Simulation summary

C2 Si1 Zr1 (P6₃mc) was studied in PET-OMAD-S (machine-learned potential), where its shear modulus (VRH average) equals 56.21 GPa, its Young's modulus E in the Hill approximation equals 151.0 GPa, its elastic stiffness c11 equals 260.1 GPa, its elastic stiffness c12 equals 99.40 GPa, its elastic stiffness c13 equals 103.8 GPa and its elastic stiffness c33 equals 312.4 GPa.
the sodium silver scandium selenide NaAgSc₂Se₄ (P4/mmm) was studied in PET-MAD-S 1.6 (machine-learned potential), where its shear modulus (VRH average) equals 44.81 GPa, its Young's modulus E in the Hill approximation equals 113.6 GPa, its elastic stiffness c11 equals 131.5 GPa, its elastic stiffness c12 equals 39.55 GPa, its elastic stiffness c13 equals 49.50 GPa and its elastic stiffness c33 equals 212.2 GPa.
Within PET-OMat-S (machine-learned potential), Ge1 Hf3 N8 Sn4 (Pm) is found to have a shear modulus (VRH average) of 37.08 GPa, a Young's modulus E in the Hill approximation of 96.19 GPa, a maximum phonon frequency at Γ (simulation cell) of 786.6 cm⁻¹, an E_mix (ref. SnGeN₂ and SnHfN₂, both Ima2) of 6.823 meV atom⁻¹, a Poisson's ratio (Voigt–Reuss–Hill average) of 0.297 and a longitudinal wave velocity of the polycrystalline aggregate of 4.149 km/s.
the hafnium zirconium nitride HfZr₂N₃ (P-3m1) was studied in MACE-MPA-0 (machine-learned potential), where its shear modulus (VRH average) equals 129.3 GPa, its Young's modulus E in the Hill approximation equals 332.5 GPa, its elastic stiffness c11 equals 422.7 GPa, its elastic stiffness c12 equals 163.6 GPa, its elastic stiffness c13 equals 189.6 GPa and its elastic stiffness c33 equals 396.4 GPa.
Ni3Ga2Sb2 (C2/m) was studied in MACE-MPA-0 (machine-learned potential), where its shear modulus (VRH average) equals 28.77 GPa and its Young's modulus E in the Hill approximation equals 76.24 GPa.
Within PET-MAD-S 1.6 (machine-learned potential), the sodium lanthanum zinc phosphide NaLaZn₄P₄ (P2/m) is found to have a shear modulus (VRH average) of 39.56 GPa, a Young's modulus E in the Hill approximation of 98.91 GPa and a maximum phonon frequency at Γ (simulation cell) of 339.7 cm⁻¹.
Within MACE-MPA-0 (machine-learned potential), ordered Hf₀.₅Zr₀.₅GeO₄ (P422) is found to have a shear modulus (VRH average) of 75.00 GPa, a Young's modulus E in the Hill approximation of 202.3 GPa, an elastic stiffness c11 of 315.7 GPa, an elastic stiffness c12 of 202.6 GPa, an elastic stiffness c13 of 131.1 GPa and an elastic stiffness c33 of 452.1 GPa.
the yttrium scandium aluminum nitride YScAl₄N₆ (Cm) was studied in PBE, where its shear modulus (VRH average) equals 78.45 GPa, its Young's modulus E in the Hill approximation equals 203.6 GPa and its Poisson's ratio (Voigt–Reuss–Hill average) equals 0.298.
CoNi₃ intermetallic (I4/mmm) was studied in PET-OMat-S (machine-learned potential), where its shear modulus (VRH average) equals 96.86 GPa, its Young's modulus E in the Hill approximation equals 248.8 GPa, its elastic stiffness c11 equals 269.4 GPa, its elastic stiffness c12 equals 153.6 GPa, its elastic stiffness c13 equals 152.8 GPa and its elastic stiffness c33 equals 270.8 GPa.
MgCdGa4O8 (F-43m) was studied in PBEsol, where its shear modulus (VRH average) equals 64.53 GPa, its Young's modulus E in the Hill approximation equals 172.2 GPa, its maximum phonon frequency at Γ (simulation cell) equals 731.0 cm⁻¹, its E_mix (ref. MgGa₂O₄ and CdGa₂O₄, both Fd-3m) equals 12.41 meV atom⁻¹, its Poisson's ratio (Voigt–Reuss–Hill average) equals 0.335 and its longitudinal wave velocity of the polycrystalline aggregate equals 6.659 km/s.
Cd2In3GaO8 (R-3m) was studied in PBE, where its shear modulus (VRH average) equals 46.84 GPa, its Young's modulus E in the Hill approximation equals 125.5 GPa, its maximum phonon frequency at Γ (simulation cell) equals 580.9 cm⁻¹ and its E_mix (ref. CdIn₂O₄ and CdGa₂O₄, both Fd-3m) equals 13.81 meV atom⁻¹.
ordered CdS₀.₂₅Se₀.₂₅Te₀.₅ (R3m) was studied in PBEsol, where its shear modulus (VRH average) equals 14.50 GPa, its Young's modulus E in the Hill approximation equals 39.47 GPa, its elastic stiffness c11 equals 70.26 GPa, its elastic stiffness c12 equals 36.94 GPa, its elastic stiffness c13 equals 33.45 GPa and its elastic stiffness c33 equals 76.78 GPa.
C1 P2 Ta3 (R32) was studied in PBEsol, where its shear modulus (VRH average) equals 108.2 GPa, its Young's modulus E in the Hill approximation equals 281.3 GPa, its maximum phonon frequency at Γ (simulation cell) equals 420.9 cm⁻¹ and its E_mix (ref. TaP and TaC, both P-6m2) equals 185.1 meV atom⁻¹.
InGa₂Bi₃ intermetallic (I-4m2) was studied in PBE, where its shear modulus (VRH average) equals 16.36 GPa, its Young's modulus E in the Hill approximation equals 42.27 GPa, its elastic stiffness c11 equals 57.90 GPa, its elastic stiffness c12 equals 17.17 GPa, its elastic stiffness c13 equals 26.49 GPa and its elastic stiffness c33 equals 49.20 GPa.
Within SevenNet-0 (machine-learned potential), Ce₂Ni₅Cu₅ intermetallic (Amm2) is found to have a shear modulus (VRH average) of 39.07 GPa, a Young's modulus E in the Hill approximation of 106.5 GPa and a maximum phonon frequency at Γ (simulation cell) of 293.1 cm⁻¹.
Al6SbP2As3 (P31m) was studied in PET-MAD-S 1.6 (machine-learned potential), where its shear modulus (VRH average) equals 39.88 GPa, its Young's modulus E in the Hill approximation equals 100.2 GPa, its maximum phonon frequency at Γ (simulation cell) equals 417.2 cm⁻¹, its E_mix (ref. Al₂PAs and Al₂SbAs, both P3m1) equals 1.856 meV atom⁻¹, its Poisson's ratio (Voigt–Reuss–Hill average) equals 0.256 and its empirically predicted hardness HV equals 6.021 GPa.
Within PET-OMAD-S+D3(BJ) (machine-learned potential), ordered Cd₀.₂₅Mg₀.₅Zn₀.₂₅Se₀.₅Te₀.₅ (Cmm2) is found to have a shear modulus (VRH average) of 14.53 GPa, a Young's modulus E in the Hill approximation of 39.60 GPa, a maximum phonon frequency at Γ (simulation cell) of 290.8 cm⁻¹, an E_mix (ref. CdZn₃Se₂Te₂ and CdMg₃Se₂Te₂, both Cmm2) of 6.108 meV atom⁻¹, a Poisson's ratio (Voigt–Reuss–Hill average) of 0.363 and a longitudinal wave velocity of the polycrystalline aggregate of 3.757 km/s.
Within PET-MAD-S 1.6+D3(BJ) (machine-learned potential), In2CS (P3m1) is found to have a shear modulus (VRH average) of 31.70 GPa, a Young's modulus E in the Hill approximation of 83.48 GPa, an elastic stiffness c11 of 145.9 GPa, an elastic stiffness c12 of 54.73 GPa, an elastic stiffness c13 of 36.86 GPa and an elastic stiffness c33 of 137.3 GPa.
zinc blende Si₀.₅Ge₀.₅ was studied in GFN1-xTB (tight binding), where its shear modulus (VRH average) equals 39.45 GPa, its Young's modulus E in the Hill approximation equals 101.0 GPa, its mixing energy relative to Si and Ge in the Fd-3m structure equals -50.91 meV atom⁻¹, its Poisson's ratio (Voigt–Reuss–Hill average) equals 0.280, its longitudinal wave velocity of the polycrystalline aggregate equals 5.977 km/s and its speed of sound (shear waves, polycrystal) equals 3.304 km/s.
Al1 Ga5 P1 Sb5 (Cm) was studied in PET-MAD-S 1.6 (machine-learned potential), where its shear modulus (VRH average) equals 31.23 GPa, its Young's modulus E in the Hill approximation equals 78.17 GPa, its maximum phonon frequency at Γ (simulation cell) equals 370.1 cm⁻¹ and its E_mix (ref. Ga₅AlSb₆ and Ga₅AlP₆, both Cm) equals 36.23 meV atom⁻¹.
Within PET-MAD-S 1.6 (machine-learned potential), Pt2GeSi (P21/m) is found to have a shear modulus (VRH average) of 48.65 GPa and a Young's modulus E in the Hill approximation of 131.8 GPa.
ordered Sn₀.₆₂₅Si₀.₃₇₅ (P-43m) was studied in PBEsol, where its shear modulus (VRH average) equals 32.24 GPa, its Young's modulus E in the Hill approximation equals 80.93 GPa, its maximum phonon frequency at Γ (simulation cell) equals 326.0 cm⁻¹ and its mixing energy relative to Si and Sn in the Fd-3m structure equals 133.2 meV atom⁻¹.
Al3 As1 P1 Sb1 (C222₁) was studied in PET-OMat-S (machine-learned potential), where its shear modulus (VRH average) equals 35.72 GPa, its Young's modulus E in the Hill approximation equals 90.40 GPa, its maximum phonon frequency at Γ (simulation cell) equals 390.4 cm⁻¹, its E_mix (ref. Al₃As₂Sb and Al₃P₂Sb, both I-4m2) equals -0.021 meV atom⁻¹, its Poisson's ratio (Voigt–Reuss–Hill average) equals 0.265 and its empirically predicted hardness HV equals 5.394 GPa.
ordered Si₀.₃₇₅Ge₀.₆₂₅ (P-43m) was studied in AM05, where its shear modulus (VRH average) equals 54.57 GPa, its Young's modulus E in the Hill approximation equals 132.2 GPa, its mixing energy relative to Si and Ge in the Fd-3m structure equals 22.48 meV atom⁻¹, its Poisson's ratio (Voigt–Reuss–Hill average) equals 0.212, its empirically predicted hardness HV equals 8.239 GPa and its longitudinal wave velocity of the polycrystalline aggregate equals 5.933 km/s.
ordered Ge₂.₅Si₀.₅N₄ (I-4) was studied in LDA, where its shear modulus (VRH average) equals 111.0 GPa, its Young's modulus E in the Hill approximation equals 284.5 GPa, its elastic stiffness c11 equals 296.6 GPa and its elastic stiffness c12 equals 175.1 GPa.
Within PET-MAD-S 1.6 (machine-learned potential), WMo6 (C2/m) is found to have a shear modulus (VRH average) of 102.1 GPa, a Young's modulus E in the Hill approximation of 258.2 GPa, a Poisson's ratio (Voigt–Reuss–Hill average) of 0.264, a longitudinal wave velocity of the polycrystalline aggregate of 5.293 km/s, a speed of sound (shear waves, polycrystal) of 2.998 km/s and a θD from the mean sound velocity of 395.1 K.
Within PBEsol, YScGa2O6 (R3) is found to have a shear modulus (VRH average) of 73.19 GPa, a Young's modulus E in the Hill approximation of 193.3 GPa, a maximum phonon frequency at Γ (simulation cell) of 661.2 cm⁻¹, an E_mix (ref. YGaO₃ and ScGaO₃, both R32) of -12.87 meV atom⁻¹, a Poisson's ratio (Voigt–Reuss–Hill average) of 0.321 and a longitudinal wave velocity of the polycrystalline aggregate of 7.117 km/s.
Within PET-MAD-S 1.6 (machine-learned potential), C1 N2 Ti3 (P-3m1) is found to have a shear modulus (VRH average) of 165.9 GPa, a Young's modulus E in the Hill approximation of 408.1 GPa, an elastic stiffness c11 of 466.3 GPa, an elastic stiffness c12 of 139.7 GPa, an elastic stiffness c13 of 155.4 GPa and an elastic stiffness c33 of 433.5 GPa.
Within PET-MAD-S 1.6 (machine-learned potential), Al1 Ga1 In1 P1 Sb2 (C222₁) is found to have a shear modulus (VRH average) of 29.67 GPa, a Young's modulus E in the Hill approximation of 75.29 GPa, a maximum phonon frequency at Γ (simulation cell) of 371.7 cm⁻¹, an E_mix (ref. In₂GaPSb₂ and Al₂GaPSb₂, both I-4m2) of -0.601 meV atom⁻¹, a Poisson's ratio (Voigt–Reuss–Hill average) of 0.269 and an empirically predicted hardness HV of 4.480 GPa.
Mg2Hg3ZnTe6 (Cm) was studied in SevenNet-l3i5 (machine-learned potential), where its shear modulus (VRH average) equals 12.26 GPa, its Young's modulus E in the Hill approximation equals 32.97 GPa, its maximum phonon frequency at Γ (simulation cell) equals 222.7 cm⁻¹, its Poisson's ratio (Voigt–Reuss–Hill average) equals 0.344, its longitudinal wave velocity of the polycrystalline aggregate equals 2.969 km/s and its speed of sound (shear waves, polycrystal) equals 1.447 km/s.
SnSiGe4N8 (C2/m) was studied in PET-OMAD-S (machine-learned potential), where its shear modulus (VRH average) equals 165.5 GPa, its Young's modulus E in the Hill approximation equals 398.2 GPa, its maximum phonon frequency at Γ (simulation cell) equals 821.4 cm⁻¹ and its E_mix (ref. SnGe₂N₄ and SiGe₂N₄, both Imma) equals 32.40 meV atom⁻¹.
Within PET-OMat-S (machine-learned potential), PbSi3GeC5 (R3m) is found to have a shear modulus (VRH average) of 126.5 GPa, a Young's modulus E in the Hill approximation of 301.4 GPa, an elastic stiffness c11 of 349.9 GPa, an elastic stiffness c12 of 70.24 GPa, an elastic stiffness c13 of 54.56 GPa and an elastic stiffness c33 of 406.7 GPa.